Calculated properties

Be2Si2SbAs3 [C2, no. 5] | PBEsol | cell volume per atom: 20.1 A^3/atom
Si2CSn [Fmm2, no. 42] | r2SCAN | cell volume per atom: 18.7 A^3/atom